Calculated properties

## ScAs, (001) film, about 14 Å thick, with Ti for the outermost Sc
N12-SX results
average DOS within approximately ±0.2 eV of the Fermi level: 0.401 states/eV per atom

## AlCaCu2 [R-3m]
SOGGA results
average DOS within approximately ±0.2 eV of the Fermi level: 0.442 states/eV per atom
mean Fermi speed: 7.370 10⁵ m/s